Calculated properties

rev-vdW-DF2 gives S2Sc2Se (R-3m) an elastic stiffness constant C13 of 12.83 GPa, an elastic stiffness constant C33 of 43.69 GPa, an elastic stiffness constant C44 of 10.02 GPa and a VRH Poisson's ratio of 0.257.